Computed values

compound & symmetry & method & spontaneous polarization [μC/cm²] & ferroelectric switching barrier (upper bound) [meV/atom] & upper bound to the double-well depth of the polar distortion [meV/atom] & ideal polarisation reversal field (upper limit) [MV/cm] & energy difference ΔE (non-polar reference minus polar structure) [meV/atom] \\
\hline
AgInS2 & Pna21 & DFT (r2SCAN) & 54.4 & 102 & 102 & 29.8 & 102 \\